Calculated properties

## tetragonal Y5PtS4 (space group I4/mmm)
r2SCAN meta-GGA results
calculated band gap with SOC: 0.00 eV

## monoclinic In2Hf3S6 (space group C2/m)
HSE06 hybrid DFT results
calculated band gap with SOC: 0.00 eV

## Ta4NiGe (space group I422)
r2SCAN meta-GGA results
calculated band gap with SOC: 0.00 eV

## hexagonal Hf4CuInN2 (space group P-6m2)
r2SCAN meta-GGA results
calculated band gap with SOC: 0.00 eV

## orthorhombic Pd2PtCu2 (space group Cmmm)
r2SCAN meta-GGA results
calculated band gap with SOC: 0.00 eV

## tetragonal CrPd6Bi (space group P4/mmm)
r2SCAN meta-GGA results
calculated band gap with SOC: 0.00 eV

## cubic NiPdCuSb (space group F-43m)
HSE06 hybrid DFT results
calculated band gap with SOC: 0.00 eV

## rhombohedral Hf2Mn3Fe (space group R-3m)
r2SCAN meta-GGA results
calculated band gap with SOC: 0.00 eV

## orthorhombic Y6Ag5Sn (space group Immm)
r2SCAN meta-GGA results
calculated band gap with SOC: 0.00 eV

## orthorhombic PrYbS3 (space group Cmcm)
r2SCAN meta-GGA results
remark: 4f levels left out
calculated band gap with SOC: 0.00 eV

## monoclinic Ca2Au2Zn3 (space group C2/m)
r2SCAN meta-GGA results
calculated band gap with SOC: 0.00 eV

## tetragonal Yb2GaPO6 (space group I4/m)
r2SCAN meta-GGA results
calculated band gap with SOC: 0.00 eV

## ZrFe4Ir (space group F-43m)
r2SCAN meta-GGA results
calculated band gap with SOC: 0.00 eV

## rhombohedral BaPdPtSn (space group R3m)
r2SCAN meta-GGA results
calculated band gap with SOC: 0.00 eV

## orthorhombic Tl2PbS3 (space group Immm)
HSE06 hybrid DFT results
calculated band gap with SOC: 0.00 eV

## orthorhombic Mg3Pt2Ga (space group Ibam)
r2SCAN meta-GGA results
calculated band gap with SOC: 0.00 eV

## tetragonal SrWNiP2 (space group I-4m2)
r2SCAN meta-GGA results
calculated band gap with SOC: 0.00 eV

## monoclinic InRh3Te5 (space group P2/m)
HSE06 hybrid DFT results
calculated band gap with SOC: 0.00 eV

## PtV2Se7 (space group C2/m)
r²SCAN+rVV10 results
calculated band gap with SOC: 0.00 eV

## orthorhombic ScIrSb (space group Pnma)
r2SCAN meta-GGA results
calculated band gap with SOC: 0.00 eV

## trigonal Pd2InSe3 (space group P-3m1)
HSE06 hybrid DFT results
calculated band gap with SOC: 0.00 eV

## cubic Ta3Al2C (space group P4132)
r2SCAN meta-GGA results
calculated band gap with SOC: 0.00 eV

## rhombohedral Sc3ZrAu4 (space group R-3m)
r2SCAN meta-GGA results
calculated band gap with SOC: 0.00 eV

## tetragonal LaPtAlN (space group P4/nmm)
r2SCAN meta-GGA results
calculated band gap with SOC: 0.00 eV

## ScMgPt (space group Cmcm)
r2SCAN meta-GGA results
calculated band gap with SOC: 0.00 eV

## tetragonal MgIr2Sn (space group P4/mmm)
r2SCAN meta-GGA results
calculated band gap with SOC: 0.00 eV

## skutterudite PrOs4P12
r2SCAN meta-GGA results
remark: 4f levels left out
calculated band gap with SOC: 0.00 eV
observed: band gap 0 eV (filled skutterudite, a metal, no gap)

## tetragonal MgIr2Ga (space group P4/mmm)
r2SCAN meta-GGA results
calculated band gap with SOC: 0.00 eV

## rhombohedral Y2HgI2 (space group R-3m)
r²SCAN+rVV10 results
calculated band gap with SOC: 0.00 eV

## monoclinic Sr2CeBiO6 (space group P21/c)
HSE06 hybrid DFT results
calculated band gap with SOC: 0.00 eV

## HgAsP (space group C2)
HSE06 hybrid DFT results
calculated band gap with SOC: 0.00 eV

## tetragonal AcAsSe (space group P4/nmm)
HSE06 hybrid DFT results
calculated band gap with SOC: 0.00 eV